DFT results

With v2-sregTM, we obtain for a (110) surface slab of PdPt$_3$Hf$_2$ (≈7-Å-thick layer) a density of states within about 0.2 eV of the Fermi energy of 0.465 states/eV per atom. With DFT-PBEsol, we obtain for ZnCu$_2$Au [Pmm2, #25] a density of states within about 0.2 eV of the Fermi energy of 0.280 states/eV per atom, a ⟨v$_F$⟩ of 9.902 10⁵ m/s, a Hill shear modulus of 37.17 GPa, an E$_{VRH}$ of 103.2 GPa, a Poisson's ratio (Hill) of 0.388 and a v$_L$ (polycrystal) of 4.090 km/s.